Calculated properties

Within r2SCAN, rhombohedral MgSn<sub>2</sub> in R-3m is found to have a mean Bader charge on magnesium atoms of 1.51 e and a mean Bader charge on tin atoms of -0.76 e. Within r2SCAN, hexagonal Ca<sub>5</sub>Rh<sub>19</sub>P<sub>12</sub> in P-62m is found to have a mean Bader charge on calcium atoms of 1.40 e, a mean Bader charge on rhodium atoms of -0.22 e and a mean Bader charge on phosphorus atoms of -0.24 e. Within r2SCAN, hexagonal ZrAuAl in P-6m2 is found to have a mean Bader charge on zirconium atoms of 1.51 e, a mean Bader charge on gold atoms of -2.56 e and a mean Bader charge on aluminum atoms of 1.06 e. Within r2SCAN, orthorhombic MgRh<sub>2</sub>Al<sub>3</sub> in Cmcm is found to have a mean Bader charge on magnesium atoms of 1.50 e, a mean Bader charge on rhodium atoms of -3.29 e and a mean Bader charge on aluminum atoms of 1.70 e. orthorhombic LiSrIn<sub>2</sub>Cl<sub>5</sub> in Cmc2<sub>1</sub> was studied in r2SCAN+rVV10, where its mean Bader charge on lithium atoms equals 0.90 e, its mean Bader charge on strontium atoms equals 1.62 e, its mean Bader charge on indium atoms equals 0.80 e and its mean Bader charge on chlorine atoms equals -0.82 e. Within r2SCAN, Pd12AlSb3 in P4/mmm is found to have a mean Bader charge on palladium atoms of -0.30 e, a mean Bader charge on aluminum atoms of 1.65 e and a mean Bader charge on antimony atoms of 0.64 e. Cu5Au6In in P2/m was studied in r2SCAN, where its mean Bader charge on copper atoms equals 0.34 e, its mean Bader charge on gold atoms equals -0.43 e and its mean Bader charge on indium atoms equals 0.86 e. Within r2SCAN+rVV10, tetragonal Ag<sub>3</sub>InAl<sub>2</sub>Se<sub>6</sub> in I-4 is found to have a mean Bader charge on silver atoms of 0.34 e, a mean Bader charge on indium atoms of 1.16 e, a mean Bader charge on aluminum atoms of 2.23 e and a mean Bader charge on selenium atoms of -1.10 e. triclinic CsTa2(P3O10)(PO4)2 in P-1 was studied in r2SCAN, where its mean Bader charge on cesium atoms equals 0.94 e, its mean Bader charge on tantalum atoms equals 3.18 e, its mean Bader charge on phosphorus atoms equals 3.89 e and its mean Bader charge on oxygen atoms equals -1.49 e. Within r2SCAN+rVV10, rhombohedral Rb<sub>2</sub>HgZrCl<sub>6</sub> in R-3 is found to have a mean Bader charge on rubidium atoms of 0.89 e, a mean Bader charge on mercury atoms of 0.02 e, a mean Bader charge on zirconium atoms of 2.45 e and a mean Bader charge on chlorine atoms of -0.71 e. Within r2SCAN+rVV10, tetragonal CsCmS<sub>4</sub> in P4/nbm is found to have a mean Bader charge on cesium atoms of 0.81 e, a Bader partial charge averaged over Cm sites of 1.83 e and a mean Bader charge on sulfur atoms of -0.66 e. orthorhombic BaAgAuGa<sub>2</sub> in Imm2 was studied in r2SCAN, where its mean Bader charge on barium atoms equals 1.31 e, its mean Bader charge on silver atoms equals -0.28 e, its mean Bader charge on gold atoms equals -0.93 e and its mean Bader charge on gallium atoms equals -0.05 e.